Simulation summary

vdW-DF-cx gives a neutral vacancy on the Br sublattice (V$_{\mathrm{Br}}$) in monoclinic HgC$_{4}$N$_{2}$H$_{4}$Br$_{2}$ (C2/m, No. 12) (cell size N$_{atoms}$ = 26) a total spin moment per cell of 0.995 μB and a largest single-site spin moment (m$_{max}$) of 0.328 μB.
r2SCAN+D3(BJ)-ATM predicts that a neutral vacancy on the As sublattice (V$_{\mathrm{As}}$) (next to 3 Ga and 1 In) in monoclinic In$_{5}$Ga$_{2}$P$_{5}$As$_{2}$ (Cm, No. 8) (cell size N$_{atoms}$ = 42) (remark: doubtful) has a total spin moment per cell of 0.333 μB and a largest single-site spin moment (m$_{max}$) of 0.045 μB.
r²SCAN gives a substitutional Bi impurity at the Ge site (Bi$_{\mathrm{Ge}}$) in orthorhombic magnesium orthogermanate (Imma, No. 74) (with 12.5% bismuth) a total spin moment per cell of 1 μB and a largest single-site spin moment (m$_{max}$) of 0.178 μB.
mBJ predicts that a substitutional Si impurity at the In site (Si$_{\mathrm{In}}$) in tetragonal LiCd$_{2}$InTe$_{4}$ (I$\bar{4}$2m, No. 121) (substitution level 1/4) (remark: doubtful) has a total spin moment per cell of 0.498 μB and a largest single-site spin moment (m$_{max}$) of 0.077 μB.
GGA-PBEsol gives a neutral Zn vacancy (site 3 of 3) in Zn6S2Se3Te (P-4m2) (24-atom cell) (remark: doubtful) a total spin moment per cell of 0.467 μB and a largest single-site spin moment (m$_{max}$) of 0.087 μB.
GGA-PBEsol gives a substitutional Cl impurity at the O site (Cl$_{\mathrm{O}}$) in monoclinic K$_{2}$RuO$_{2}$F$_{4}$ (C2/m, No. 12) (substitution level 1/8) a total spin moment per cell of 3 μB.
GGA-PBEsol predicts that a substitutional Ru impurity at the Nb site (Ru$_{\mathrm{Nb}}$) in tetragonal KNaEuNbO$_{5}$ (P4/nmm, No. 129) (substitution level 1/4) has a total spin moment per cell of 25 μB and a largest single-site spin moment (m$_{max}$) of 6.207 μB.
r²SCAN predicts that a neutral vacancy on the Rb sublattice (V$_{\mathrm{Rb}}$) in tetragonal rubidium uranate (I4/mmm, No. 139) (cell size N$_{atoms}$ = 35) (remark: doubtful: the moment doesn't fit the electron count, so bands are partly filled on this k-mesh) has a total spin moment per cell of 0.703 μB and a largest single-site spin moment (m$_{max}$) of 0.036 μB.
GGA-PBEsol predicts that a substitutional Sb impurity at the Hg site (Sb$_{\mathrm{Hg}}$) in monoclinic MgHgZnS$_{3}$ (C2, No. 5) (substitution level 1/5) (remark: doubtful: it relaxed to a cell whose proportions differ from the given one's by over 8%) has a total spin moment per cell of 0.924 μB and a largest single-site spin moment (m$_{max}$) of 0.238 μB.
optB88-vdW predicts that a neutral vacancy on the Zn sublattice (V$_{\mathrm{Zn}}$) in triclinic ZnAl$_{2}$SeTe$_{3}$ (P1, No. 1) (cell size N$_{atoms}$ = 35) (remark: doubtful) has a total spin moment per cell of 0.272 μB and a largest single-site spin moment (m$_{max}$) of 0.258 μB.
MS-B86bl predicts that neutral antisite Cu on the Ag sublattice (Cu$_{\mathrm{Ag}}$) in rhombohedral Ag$_{3}$CuF$_{8}$ (R$\bar{3}$m, No. 166) (cell size N$_{atoms}$ = 24) (remark: doubtful: the run may have ended in a false, metastable or unconverged electronic or spin state) has a total spin moment per cell of 0.000 μB and a largest single-site spin moment (m$_{max}$) of 0.000 μB.
r²SCAN gives a neutral vacancy on the F sublattice (V$_{\mathrm{F}}$) in tetragonal RbCl$_{2}$F (P4/mmm, No. 123) (cell size N$_{atoms}$ = 32) a total spin moment per cell of 1 μB and a largest single-site spin moment (m$_{max}$) of 0.489 μB.
GGA-PBEsol predicts that As substituting for O in Sr2AlNbO6 (Fm-3m) (1 in 24) has a total spin moment per cell of 1 μB and a largest single-site spin moment (m$_{max}$) of 0.286 μB.
SOGGA gives Bi substituting for Sn in Ba3MnSn2O9 (P-3m1) (1 in 4) a total spin moment per cell of 6.921 μB and a largest single-site spin moment (m$_{max}$) of 2.946 μB.
optB88-vdW predicts that a neutral vacancy on the As sublattice (V$_{\mathrm{As}}$) in orthorhombic Ca$_{2}$AsH (Cmcm, No. 63) (cell size N$_{atoms}$ = 32) (remark: doubtful) has a total spin moment per cell of 0.003 μB and a largest single-site spin moment (m$_{max}$) of 0.001 μB.
r2SCAN+rVV10 predicts that a Na dopant on a Sc site (site 1 of 2) in O6ScY3 (R-3, no. 148) (1 in 4) has a total spin moment per cell of 2 μB and a largest single-site spin moment (m$_{max}$) of 0.201 μB.
GGA-PBEsol gives a substitutional Se impurity at the I site (Se$_{\mathrm{I}}$) (1-fold site) in orthorhombic RbC$_{2}$N$_{2}$I$_{3}$ (Pmmn, No. 59) (substitution level 1/12) a total spin moment per cell of 1 μB and a largest single-site spin moment (m$_{max}$) of 0.222 μB.
rVV10 predicts that Bi substituting for Ge in orthorhombic CuGeO3 (Pmma) (25% Bi) (remark: not the ground state) has a total spin moment per cell of 2.909 μB and a largest single-site spin moment (m$_{max}$) of 0.492 μB.
r2SCAN+rVV10 predicts that a substitutional Re impurity at the Bi site (Re$_{\mathrm{Bi}}$) in skippenite (Bi$_{2}$Se$_{2}$Te) (substitution level 1/14) has a total spin moment per cell of 2 μB.
GGA-PBEsol predicts that a substitutional Ga impurity at the vanadium site (Ga$_{\mathrm{V}}$) in zircon-type scandium vanadate (substitution level 1/8) has a total spin moment per cell of 2 μB and a largest single-site spin moment (m$_{max}$) of 0.292 μB.
rVV10 gives F substituting for O in FeC6N6H8O2 (C2/m) (1 in 4) a total spin moment per cell of 7 μB and a largest single-site spin moment (m$_{max}$) of 3.328 μB.
r²SCAN predicts that a neutral vacancy on the O sublattice (V$_{\mathrm{O}}$) (site 3 of 3) in monoclinic gadolinium pyrogermanate (C2/m, No. 12) (cell size N$_{atoms}$ = 33) has a total spin moment per cell of 42 μB and a largest single-site spin moment (m$_{max}$) of 6.752 μB.
HSE gives Cr substituting for Ca in CaCu2O3 (Pmmn) (1 in 8) (remark: doubtful) a total spin moment per cell of 2.174 μB.
PBEsol+U predicts that a neutral vacancy on the F sublattice (V$_{\mathrm{F}}$) (site 2 of 3) in monoclinic BaTiF$_{5}$ (C2/c, No. 15) (cell size N$_{atoms}$ = 42) has a total spin moment per cell of 7 μB and a largest single-site spin moment (m$_{max}$) of 1.705 μB.